First-principles data

bixbyite In2O3 [#206], (Al_In–N_O) defect complex, charge state +2, C1 symmetry by PBEsol at r²SCAN's lattice -> bond length r(N–O) in the defect centre 1.362 Å, mean Al–O distance (defect Al to 2 O neighbours) 1.868 Å
hexagonal La2O3 [#164], (N_O–Zr_La) defect complex, q = +3, 4-coordinate O site, point group C1 by PBEsol at r²SCAN's lattice -> bond length r(N–O) in the defect centre 1.356 Å
o-HfO2 [#29], (N_O–Y_Hf) defect complex, q = 0, 3-coordinate O site, point group C1 by RPBE at r²SCAN's lattice -> bond length r(N–O) in the defect centre 1.559 Å
ordered Hf0.5Zr0.5O2 [#7], (N_O–Sc_Hf) defect complex, orthorhombic (polar), (001) planes occupied alternately by Hf and Zr, defect charge +1, O site with CN = 3, C1 local symmetry by PBEsol at r²SCAN's lattice -> bond length r(N–O) in the defect centre 1.385 Å